Simulation summary

Hf2AgN (P63/mmc) by OFR2 -> DOS near E_F (about ±0.4 eV) 0.479 states/eV per atom
TlInSn2Bi2 (Pm), 2 + 2 superlattice by HSE06 -> DOS near E_F (about ±0.4 eV) 0.459 states/eV per atom
Al3CuNi2 (Cmmm, #65) by r²SCAN (remark: doubtful: it includes the strain energy of another functional's geometry) -> enthalpy of formation -0.6 eV atom⁻¹
Mn2HfAs2 (I4/mmm, #139) by r²SCAN -> enthalpy of formation -0.1 eV atom⁻¹
PdNb5 (P4/mmm, #123) by OFR2 -> mean atomic volume 17 Å³/atom
TmCsO2 (R-3m, #166) by HISS -> DOS near E_F (about ±0.4 eV) 0.647 states/eV per atom, spin polarization near E_F -100 %, highest spin magnetic moment among all atomic sites 1.937 Bohr magnetons
Ca2MoSeO8 (P2/c), 2 + 2 superlattice by r²SCAN -> mean nearest-neighbour (NN) distance of molybdenum for a coordination number of 4 1.777 Å, mean nearest-neighbour (NN) distance of selenium for a coordination number of 4 1.660 Å
B2 RuHf (Pm-3m, #221) by GGA-PBEsol -> DOS near E_F (about ±0.4 eV) 0.275 states/eV per atom